First-principles data

We ran PBE+D3(BJ) on 3R-MoSSe and found that its cell parameter a is 3.216 Å, its c is 18.41 Å, its ρ_calc is 6.253 g/cm³, its avg. NN distance rNN is 2.444 Å, its shortest Mo–X distance (X in the first shell) is 2.404 Å and its maximum first-shell bond length around molybdenum is 2.524 Å.